Simulation summary

We ran PBEsol+DMFT on FeMnPdPt (I-4m2, #119) (remark: not the ground state) and found that its largest paramagnetic-state d-shell local moment at long times is 3.794 μB and its max. instantaneous d moment is 3.917 μB.
When IrMn7 (Fm-3m, #225) is calculated with PBEsol+DMFT, the largest paramagnetic-state d-shell local moment at long times is 0.934 μB, the max. instantaneous d moment is 2.282 μB and the m*/m_band is 2.076.
We ran PBEsol+DMFT on Co2FeTi2 (Immm, #71) (under uniaxial strain of +1% in the [001] direction) and found that its largest paramagnetic-state d-shell local moment at long times is 1.063 μB, its max. instantaneous d moment is 2.017 μB and its m*/m_band is 1.896.
When In3Rh4Sc (R-3m, #166) (shear strain of +6.75% between the [1-100] and [0001] directions) is calculated with PBEsol+DMFT, the largest paramagnetic-state d-shell local moment at long times is 0.075 μB, the max. instantaneous d moment is 1.151 μB and the m*/m_band is 1.113.
When AlV2 (I4/mmm, #139) is calculated with PBEsol+DMFT, the largest paramagnetic-state d-shell local moment at long times is 0.272 μB, the max. instantaneous d moment is 1.901 μB and the m*/m_band is 1.340.
When GeNb2Se2 (R-3m, #166) is calculated with PBEsol+DMFT, the largest paramagnetic-state d-shell local moment at long times is 0.092 μB, the max. instantaneous d moment is 1.730 μB and the m*/m_band is 1.116.
We ran PBEsol+DMFT on Hg3Ni2Y3 (P-62m, #189) and found that its largest paramagnetic-state d-shell local moment at long times is 0.039 μB, its max. instantaneous d moment is 0.978 μB and its m*/m_band is 1.055.
We ran PBEsol+DMFT on 1T-NbS2 and found that its largest paramagnetic-state d-shell local moment at long times is 0.156 μB, its max. instantaneous d moment is 1.675 μB and its m*/m_band is 1.114.